Calculated properties

At the r²SCAN level, TiWN₂ in P6̄m2 (remark: doubtful) shows a resistivity from phonons at 300 K (in the basal plane) of 24.89 μΩ cm, a resistivity from phonons at 300 K (along c) of 52.95 μΩ cm, an electron-phonon coupling constant λ of 0.097 and an electrons' mean free path at 300 K of 20.99 nm.

According to PBEsol, fcc lanthanum metal (ε_biax = +2% in the (001) plane, all other strains zero) (remark: doubtful) has a resistivity from phonons at 300 K (in the basal plane) of 92.84 μΩ cm, a resistivity from phonons at 300 K (along c) of 92.65 μΩ cm, an electron-phonon coupling constant λ of 2.896 and an electrons' mean free path at 300 K of 0.877 nm. In the lab, unstrained La (fcc, Fm-3m) shows a resistivity of 65 μΩ cm (273.15 K, ideal resistivity, impurity part subtracted). In the lab, unstrained La (α, P63/mmc) shows an electron–phonon coupling constant of 0.76.